Calculated properties

At the DFT (PBEsol) level, Na2NiBeGa4As3 [R3m] shows a resistivity at 300 K of a square wire 8 nm wide of 31.3 μΩ cm.